According to r2SCAN, Y$_{5}$Co$_{5}$Ga (space group Cmcm) has a magnetic moment per atom of 0.00 μB/atom.
At the r2SCAN level, Zn$_{4}$Ga$_{3}$ (space group Immm) shows an intensity reflection coefficient at 450 nm of 88 %, an intensity reflection coefficient at 550 nm of 87 %, an intensity reflection coefficient at 633 nm of 86 % and an intensity reflection coefficient at 650 nm of 86 %.
According to r2SCAN, Zr$_{2}$Ag$_{2}$In (space group Cmmm) has a stiffness matrix element C$_{44}$ of 18.7 GPa, a stiffness matrix element C$_{55}$ of 35.3 GPa and a stiffness matrix element C$_{66}$ of 64.7 GPa.
At the r2SCAN+U level, BaSr7Mn3Ti5O24 (space group Cm) shows a magnetic moment per atom of 0.00 μB/atom.